Calculated properties

Within HSE06, Mn$_{2}$FeNi (Pmm2) (external pressure of 2 GPa) is found to have a volume of 10.0 Å³ per atom. CoGe2 (Cmce) was studied in PBEsol, where its volume equals 14.0 Å³ per atom. Within rMS-RPBEl, HfAg$_{2}$In (F$\bar{4}$3m) is found to have a volume of 19.2 Å³ per atom. MgTi2CSn (P4/mmm) was studied in PBEsol, where its volume equals 15.3 Å³ per atom. HfGe3Zr4N2 (Fmmm) was studied in r2SCAN, where its volume equals 17.6 Å³ per atom. Within LDA, InGaAlSb$_{3}$ (P3m1) is found to have a volume of 30.1 Å³ per atom. Within HSE06, MgHg3STe3 (Amm2) is found to have a volume of 32.4 Å³ per atom. Within PBEsol, Mg3ZrRh4 (R-3m) is found to have a volume of 15.3 Å³ per atom.